Q: What does r2SCAN+rVV10 give for wurtzite AlN alloyed with Gd at 8.33% of the cation sites (uniform switching path through layered-hexagonal, (0001) film, ε_biax = -1%, one quasirandom Al44Gd4N48 cell)?
A: The spontaneous polarization Ps (half the switched charge along c) is 132.3 μC/cm², the mean anion displacement between the two polarization states, relative to the cations is 1.209 Å and the effective charge of an anion over its travel is -2.95 e.

Task: estimate the rev-vdW-DF2 result for TiI3 on Si-terminated TiSi(210) (b < c < a setting).
Answer: ΔZPVE on adsorption 0.02 eV, Bader charge on the adsorbate (net) -0.28 e, work function change upon adsorption at one adsorbate per 0.97 nm² -0.08 eV and highest harmonic vibrational frequency of the adsorbate 259 1/cm

Q: What does r²SCAN give for the Σ49 (9-14)[11-2] symmetric tilt grain boundary in bcc Nb (remark: not checked against measurements; a lower structure may exist; may depend on the cell's size)?
A: The work of separation per unit area is 3.56 J/m2.

Q: What does r2SCAN + spin-orbit coupling give for Au3Zr [Pmmn] (at the r2SCAN equilibrium geometry, lattice constants ordered a < c < b)?
A: The product of bulk resistivity and electron mean free path for current along a, with constant mean free path is 19.0 ×10⁻¹⁶ Ω m², the (ρ₀λ)_b, constant mean free path is 10.4 ×10⁻¹⁶ Ω m², the ρ₀λ product along c (constant mean free path approximation) is 20.9 ×10⁻¹⁶ Ω m² and the ρ0λ from the directionally averaged conductivity in the constant-mean-free-path approximation is 15.2 ×10⁻¹⁶ Ω m².

Task: estimate the r²SCAN result for Ge (Fd-3m) with B on 1.85% of the Ge sites (8.1×10²⁰ cm⁻³) (periodic array of neutral dopants, at the undoped r2SCAN lattice, no spin-orbit coupling, conduction band edge taken at L) (remark: not checked against measurements).
Answer: position of the Γ conduction-band minimum relative to Ec before doping -0.062 eV, shift of the Γ-point conduction band valley relative to EC after doping -0.005 eV, undoped-host conduction valley offset from the CBM at 0.81 along Γ→X 0.346 eV and doping-induced shift of the conduction band valley at 0.81 of the way from Γ to X relative to the band edge 0.007 eV

Task: estimate the rev-vdW-DF2 result for MoOCl2 on the Si-terminated (110) surface of Mo3Si (remark: some starts fell apart, so it may be short-lived).
Answer: shortest Mo-Si distance (adsorbate Mo, surface Si) 2.43 Å, d_min(Mo_ads-Mo_surf) 2.79 Å, shortest Cl-Mo distance (adsorbate Cl, surface Mo) 2.53 Å, shortest O-Si distance (adsorbate O, surface Si) 1.73 Å, shortest O-Mo distance (adsorbate O, surface Mo) 2.13 Å and longest intra-adsorbate Mo-Cl bond length 2.60 Å

Task: estimate the r2SCAN+rVV10 result for a neutral P atom on N's site in clean GaN(0001)-(2×2) surface with Ga adatoms (A = 1.05 nm² per surface cell) (remark: includes a rearrangement of the surface).
Answer: Bader charge of the P atom (in the fourth atomic layer) -1.16 e

Task: estimate the ωB97M-V//ωB97X-D3(BJ) result for gaseous Sn(NMe2)2 (name: bis(dimethylamido)tin).
Answer: ΔE_relax (cation, neutral geometry → cation geometry) -0.39 eV and energy of the optimised anion relative to the vertically formed anion -0.28 eV

Q: What does r2SCAN-D4//ωB97X-D3(BJ) give for the gas-phase ion-pair formation e⁻ + EtSH → C2H5⁺ + SH⁻ + e⁻ (parent molecule: ethanethiol) (remark: not checked against measurements)?
A: The thermochemical threshold Eth(0 K) is 8.96 eV.

Task: estimate the RPBE on rescaled r2SCAN geometries result for a free-standing wire, 1.84 nm across and running along [100], of rhodium aluminide (RhAl) [Pm-3m] (periodic Al30Rh30 cell of 60 atoms, current parallel to the wire, at 300 K) (remark: not checked against measurements).
Answer: ballistic conductance 14.6 G₀, ballistic conductance normalised to cross-sectional area 0.414 ×10¹⁵ S/m², ballistic G/A as a fraction of the bulk value 0.864 and fraction of bulk conductivity at the same constant scattering time 0.776

Task: estimate the HISS result for Ge on N's site in wurtzite GaN [P63mc] (net spin 1 μB at charge +4 and 2 μB at charge +3, in a metastable form at charge +4) (remark: it has rearranged away from the named sites; one charge is never the lowest (negative U); the same atoms are lower as another defect; the spin is unsure; a lower electronic state was found; one vibration describes it poorly; such values missed their lab check).
Answer: Huang–Rhys factor S for relaxation in charge state +4 from the geometry of charge state +3 38, effective phonon energy ħΩ in charge state +4, along the +4/+3 configuration coordinate 22 meV, Huang–Rhys factor S for relaxation in charge state +3 from the geometry of charge state +4 87, effective phonon energy ħΩ in charge state +3, along the +4/+3 configuration coordinate 23 meV and emission FWHM at 0 K for electron capture in charge state +4 0.40 eV

Task: estimate the r2SCAN-D4//PBE0-D3(BJ) result for the gas-phase reaction GeH3(OtBu) → GeH3(OH) + Me2C=CH2 (remark: not checked against measurements).
Answer: molar enthalpy of reaction, Δ_rH_m, at 298 K 60.9 kJ mol⁻¹

Task: estimate the ωB97M-V/SMD//B3LYP-D4 with 12 explicit outer waters result for the aqueous-phase reaction [Zr(OH)2(H2O)6]²⁺ + C6H8O7 → [Zr(C6H6O7)(H2O)5]²⁺ + 3 H2O (ligand, in any protonation state: citrate) (remark: not checked against measurements, and ωB97M-V/SMD's mean absolute error on binding constants is 1.8 log units).
Answer: log_10 K (25 °C) 6.0 and standard-state reaction Gibbs free energy (25 °C) -34.4 kJ mol⁻¹

Task: estimate the r²SCAN result for an In atom (bonded to 5 O; to 6 O without the defect; 2.69 Å from the defect) at interstitial H (charge -1; as a hydroxyl; nearest metals Zn at 2.4 Å, Zn at 2.5 Å, In at 2.7 Å, In at 2.7 Å and In at 3.5 Å) in indium zinc oxide (amorphous, 5 In per 1 Zn) (remark: such values missed their lab check, which had only other elements; a learned potential made the glass; it may ionize in a larger cell; metals trap two of the electrons, and in HSE06 such forms are almost never as stable as charge +1; includes a lasting rearrangement of the glass).
Answer: ¹¹⁵In quadrupolar coupling constant C_Q 248 MHz and quadrupole asymmetry parameter η 0.58

Task: estimate the r2SCAN+rVV10 result for brookite TiO2 with 2 Al for Ti and 2 Ta for Ti in 8 formula units (lowest arrangement found, stress-free, space group P1) (remark: not checked against measurements; the brookite cell's phonons weren't tested).
Answer: smallest unit cell dimension 5.124 Å, middle value of the three lattice constants 5.426 Å, longest unit-cell edge 9.155 Å, V/Z 31.82 Å³ and largest deviation of an atom from its ideal position 0.15 Å

Q: What does HSE give for wurtzite AlN with B on 16.7% of the cation sites and Y on 16.7% of the cation sites (stress-free, one quasi-random Al32B8Y8N48 cell, single domain) (remark: not checked against measurements)?
A: The piezoelectric coefficient e33 is 1.86 C m⁻², the piezoelectric coefficient e31 is -0.49 C m⁻², the piezoelectric coefficient e15 is -0.37 C m⁻² and the e31,eff of a substrate-clamped thin film is -1.22 C m⁻².

Q: What does HSE give for Zn/Zr co-substituted wurtzite GaN with cation-site fractions of 4.17% Zn and 4.17% Zr (cell and ions relaxed to zero stress, single Ga44Zn2Zr2N48 SQS cell) (remark: not checked against measurements)?
A: The cell parameter a is 3.207 Å and the lattice constant c is 5.193 Å.

Task: estimate the PBEsol + Boltzmann transport with a constant mean free path result for LuPdSn [P-62m] (r2SCAN-relaxed structure) (remark: the same calculation in r2SCAN missed its lab check; so anisotropic that a polycrystal's value can lie far from the mean).
Answer: ordinary RH (B ∥ a, B → 0, 295 K) 0.988 ×10⁻¹⁰ m³/C, RH (ordinary, B → 0, B ∥ c, T = 295 K, negative if electron-like) 22.3 ×10⁻¹⁰ m³/C and ordinary Hall coefficient R0 in the weak-field limit at 295 K, averaged over directions (negative for electron-like carriers) 8.08 ×10⁻¹⁰ m³/C

Q: What does PBE0-D3(BJ) give for gaseous Sn(hmds)2 (hmds: bis(trimethylsilyl)amido)?
A: The dipole moment of the molecule, μ is 0.46 D, the E_HOMO is -6.23 eV, the calculated ΔE_HOMO-LUMO is 4.31 eV, the E_ZPVE is 1201.2 kJ mol⁻¹, the S°(298 K) is 845 J/(mol K) and the harmonic wavenumber of the strongest infrared band is 869 1/cm.

Q: What does r2SCAN+rVV10 give for a Pca2_1 HfO2 (101) slab in vacuum (8 cation layers) (polarization along c, 1 F⁻ adsorbed on the positive surface and 1 H⁺ on the negative surface per 36 Å² cell) (remark: not checked against measurements)?
A: The bulk-normalized polar displacement at the slab center (component along the bulk polarization) is 111 %, the mid-film cation–anion polar displacement (in-plane magnitude) is 0.219 Å and the polar shift of the cation sublattice against the anion sublattice at the slab center, toward the positive face is 0.231 Å.

Task: estimate the HSE06 on r2SCAN geometries result for an O atom (bonded to 3 In; to 3 In and 1 Ga without the defect; 2.71 Å from the defect) at an O vacancy (charge 0; the missing O was bonded to 2 In and 2 Ga; nearest metals Ga at 1.5 Å, Ga at 1.7 Å, In at 2.3 Å, In at 2.4 Å and Ga at 3.4 Å) in amorphous In-Ga-Zn oxide (In:Ga:Zn = 4:1:1) (remark: such values missed their lab check; a learned potential made the glass; the structure isn't a minimum in HSE06).
Answer: C_Q(¹⁷O) 4.39 MHz

Task: estimate the HSE06 on r2SCAN geometries result for the recoil ejection of Si from the surface of bare α-quartz SiO2(0001), closed by siloxane bridges (Si knocked outward at 0° to the surface normal, starting 0.63 Å below the highest atom, 4 Si-O bonds to the substrate, 1.44 nm² supercell at 0 K) (remark: not checked against measurements).
Answer: E_removal (neutral Si to infinite separation, unrelaxed) 20.78 eV

Q: What does transition-state theory on r2SCAN+rVV10 give for the reaction C4H9S* + H2O → BuSH + OH* at a full inhibitor layer of butanethiol (bound by BuSH + OH* → C4H9S* + H2O; 4.1 per nm²) on amorphous WO3, OH coverage 4.1 nm⁻² (native WOx model) (surface cell area 1.46 nm², p = 10 Pa) (remark: this method missed its lab check on layers' densities and losses; an approximate top, which may be no true saddle; one patch of a glass that a learned potential made; the loss may only thin the layer; with estimated vibrations)?
A: The base-10 logarithm of the per-site net rate in s⁻¹ at 150 °C, assuming no competing reactions is -9.5, the base-10 logarithm of the per-site net rate in s⁻¹ at 250 °C, assuming no competing reactions is -7.1, the base-10 logarithm of the per-site net rate in s⁻¹ at 350 °C, assuming no competing reactions is -5.4 and the base-10 logarithm of the per-site net rate in s⁻¹ at 450 °C, assuming no competing reactions is -4.2.

Task: estimate the optB88-vdW//rev-vdW-DF2 result for the reaction Ir(acac)* + H* → Ir* + Hacac* on Ir(111) (Hacac: acetylacetone (enol), acac: acetylacetonate) (remark: this method puts whole depositions too far uphill).
Answer: ΔE_rxn (species adsorbed separately) 0.65 eV

Task: estimate the RPBE//rev-vdW-DF2 result for MoOBr* → MoO* + Br* on Mo(111).
Answer: reaction barrier measured from the adsorbed reactant 0.43 eV

Task: estimate the r2SCAN+rVV10 on rescaled rev-vdW-DF2 geometries result for a single B-for-Co substitution 2.1 Å under the mixed Al–Co termination of CoAl(110) (off-site relaxation of B) (remark: the same calculation in rev-vdW-DF2 missed its lab check on pure metals; the slab may have a lower magnetic state).
Answer: substitutional formation energy E_f (μ_B from gaseous BH3 minus 3/2 H2, μ_Co from ferromagnetic solid Co) 0.83 eV

Q: What does r2SCAN on r2SCAN+rVV10 geometries give for a surface N atom (bonded to 2 H and Si, and to Zr of the adsorbate; donating an H bond to N; level with the adsorbate-free surface's top heavy atom) beside intact adsorbed ZrCl4 on Si3N4(0001) (β phase, NH2: 6.0 nm⁻², NH: 6.0 nm⁻²) (adsorbed at a surface density of 0.67 × 10¹⁴ per cm²)?
A: The Bader charge on N in the ground state is -1.66 e and the atoms-in-molecules (AIM) charge on N with the core vacancy present and its charge counted is -1.48 e.

Task: estimate the LDA result for Hf0.5Zr0.5O2 (polar orthorhombic Pca2₁) doped with Mg on 3.12% of the cation sublattice and charge-balanced by vacancies on 1.56% of O sites (single-domain (111) epitaxial film at +3% in-plane biaxial strain, single Zr16Hf15MgO63 SQS, 1 ∥ long axis, 3 ∥ polarization defined relative to the fluorite phase) (remark: not checked against measurements).
Answer: elastic constant C44 71 GPa, elastic constant C55 49 GPa and elastic constant C66 90 GPa

Q: What does rev-vdW-DF2 give for an AbA CaC-stacked van der Waals heterostructure of monolayer WSSe (Se-W-S, Se side down) on monolayer MoSe2 (stacking notation starts at the bottom, capitals mark anions, common in-plane lattice imposed on the layers) (remark: not checked against measurements)?
A: The VBM relative to the vacuum level above is -5.882 eV and the CBM vs. vacuum (top surface) is -4.683 eV.

Task: estimate the r2SCAN+rVV10 with HSE06 band edges result for a C_S center in ordered GeSe0.75S0.25 [P-1] (atomically ordered alloy).
Answer: zero-phonon line (ZPL) for electron capture at q = 0 1.17 eV, reorganization energy for electron capture by the q = 0 defect 1.23 eV, mean phonon energy of the q → q − 1 electron-capture transition with q = 0 21 meV and classical ΔEb for nonradiative electron capture at charge 0 0.00 eV

Q: What does HSE06 on r2SCAN geometries give for an O atom (neighbours Zn at 2.01 Å (which has 4 O), In at 2.17 Å (5 O), In at 2.19 Å (5 O), In at 2.42 Å (5 O); 2.49 Å from the defect) at an O vacancy holding two H (charge 0; as two H on metals; the missing O was bonded to 2 In and 2 Zn; nearest metals Zn at 2.0 Å, In at 2.1 Å, In at 2.2 Å, Zn at 2.5 Å and Zn at 3.4 Å) in amorphous In-Ga-Zn oxide (In:Ga:Zn = 2:1:1) (remark: such values missed their lab check; a learned potential made the glass)?
A: The C_Q(¹⁷O) is 2.51 MHz and the quadrupole asymmetry parameter η is 0.87.

Q: What does r2SCAN-D4//ωB97X-D3(BJ) give for electron-induced dipolar dissociation (DD) of an isolated MoO molecule into Mo⁺ and O⁻ (remark: not checked against measurements)?
A: The thermochemical threshold Eth(0 K) is 11.32 eV.